Computed values

PBE0 predicts that Co2Al5 (P63/mmc) has a Co spin magnetic moment ms of 0.00 Bohr magnetons. r2SCAN with spin-orbit coupling, by independent particles and with the shift to HSE06's gap, at long wavelengths gives 2H-tin disulfide (geometry optimized at the r²SCAN+rVV10 level) a real part of the refractive index of 2.64 and a birefringence of 0.124. As measured, it has a refractive index of 2.85 (at 589 nm, middle principal value) and a size of the birefringence of 0.69 (CdI2 type, single crystal, at 690 nm).